First-principles data

GaMn₄V₅ in P4/mmm was studied in DFT (r2SCAN), where its plasma frequency ωp equals 3.00 eV, its rms electron group velocity at EF equals 2.57 ×10⁵ m/s, its bulk resistivity × electron mean free path equals 17.1 ×10⁻¹⁶ Ω m², its minimum plasma energy ħω_p equals 0.37 eV, its maximum plasma frequency equals 3.67 eV and its figure of merit ρλ along the optimal transport axis equals 11.5 ×10⁻¹⁶ Ω m².

V₃O₄F₂ in P1̄ was studied in r2SCAN+U, where its plasma frequency ωp equals 0.22 eV, its rms electron group velocity at EF equals 1.00 ×10⁵ m/s, its minimum plasma energy ħω_p equals 0.14 eV, its maximum plasma frequency equals 0.31 eV, its figure of merit ρλ along the optimal transport axis equals 596 ×10⁻¹⁶ Ω m² and its degree of transport spin polarisation equals 100 %.

Os₂Y₂Ge₂B in C2/m was studied in DFT (r2SCAN), where its plasma frequency ωp equals 2.77 eV, its rms electron group velocity at EF equals 3.91 ×10⁵ m/s, its bulk resistivity × electron mean free path equals 27.6 ×10⁻¹⁶ Ω m², its minimum plasma energy ħω_p equals 1.90 eV, its maximum plasma frequency equals 3.34 eV and its figure of merit ρλ along the optimal transport axis equals 20.4 ×10⁻¹⁶ Ω m².

Within DFT (r2SCAN), CrZrP in Pnma is found to have a plasma frequency ωp of 1.47 eV, an rms electron group velocity at EF of 2.21 ×10⁵ m/s, a bulk resistivity × electron mean free path of 54.4 ×10⁻¹⁶ Ω m², a minimum plasma energy ħω_p of 1.33 eV, a maximum plasma frequency of 1.61 eV and a figure of merit ρλ along the optimal transport axis of 47.1 ×10⁻¹⁶ Ω m².

Within DFT (r2SCAN), Y₄N₃F in Cmmm is found to have a plasma frequency ωp of 4.39 eV, an rms electron group velocity at EF of 6.15 ×10⁵ m/s, a bulk resistivity × electron mean free path of 16.7 ×10⁻¹⁶ Ω m², a minimum plasma energy ħω_p of 3.91 eV, a maximum plasma frequency of 4.88 eV and a figure of merit ρλ along the optimal transport axis of 13.6 ×10⁻¹⁶ Ω m².

Within r2SCAN+rVV10, Ag₇Te₃Se in Cm is found to have a plasma frequency ωp of 2.60 eV, an rms electron group velocity at EF of 3.96 ×10⁵ m/s, a bulk resistivity × electron mean free path of 31.2 ×10⁻¹⁶ Ω m², a minimum plasma energy ħω_p of 2.03 eV, a maximum plasma frequency of 3.10 eV and a figure of merit ρλ along the optimal transport axis of 22.8 ×10⁻¹⁶ Ω m².

Within DFT (r2SCAN), CrFe3Pd6 in P21/m is found to have a plasma frequency ωp of 2.90 eV, an rms electron group velocity at EF of 2.61 ×10⁵ m/s, a bulk resistivity × electron mean free path of 21.9 ×10⁻¹⁶ Ω m², a minimum plasma energy ħω_p of 2.52 eV, a maximum plasma frequency of 3.36 eV and a figure of merit ρλ along the optimal transport axis of 18.4 ×10⁻¹⁶ Ω m².

Within DFT (r2SCAN), Sn₂PtLa₂ in C2/m is found to have a plasma frequency ωp of 2.14 eV, an rms electron group velocity at EF of 2.67 ×10⁵ m/s, a bulk resistivity × electron mean free path of 33.0 ×10⁻¹⁶ Ω m², a minimum plasma energy ħω_p of 1.72 eV, a maximum plasma frequency of 2.39 eV and a figure of merit ρλ along the optimal transport axis of 28.8 ×10⁻¹⁶ Ω m².

WRhIr in P21/m was studied in DFT (r2SCAN), where its plasma frequency ωp equals 4.42 eV, its rms electron group velocity at EF equals 4.27 ×10⁵ m/s, its bulk resistivity × electron mean free path equals 11.7 ×10⁻¹⁶ Ω m², its minimum plasma energy ħω_p equals 3.33 eV, its maximum plasma frequency equals 5.70 eV and its figure of merit ρλ along the optimal transport axis equals 7.43 ×10⁻¹⁶ Ω m².

Within DFT (r2SCAN), Al₅Ag₅Mg₂ in Pmmm is found to have a plasma frequency ωp of 5.09 eV, an rms electron group velocity at EF of 7.99 ×10⁵ m/s, a bulk resistivity × electron mean free path of 16.6 ×10⁻¹⁶ Ω m², a minimum plasma energy ħω_p of 4.64 eV, a maximum plasma frequency of 5.62 eV and a figure of merit ρλ along the optimal transport axis of 14.3 ×10⁻¹⁶ Ω m².

Ga₃Zn₂Ag₆ in R3̄m was studied in DFT (r2SCAN), where its plasma frequency ωp equals 7.63 eV, its rms electron group velocity at EF equals 11.4 ×10⁵ m/s, its bulk resistivity × electron mean free path equals 10.1 ×10⁻¹⁶ Ω m², its minimum plasma energy ħω_p equals 7.25 eV, its maximum plasma frequency equals 7.82 eV and its figure of merit ρλ along the optimal transport axis equals 9.35 ×10⁻¹⁶ Ω m².

BiAgYb in P6₃mc was studied in r2SCAN+rVV10, where its plasma frequency ωp equals 1.62 eV, its rms electron group velocity at EF equals 3.91 ×10⁵ m/s, its bulk resistivity × electron mean free path equals 77.1 ×10⁻¹⁶ Ω m², its minimum plasma energy ħω_p equals 1.17 eV, its maximum plasma frequency equals 1.80 eV and its figure of merit ρλ along the optimal transport axis equals 65.5 ×10⁻¹⁶ Ω m².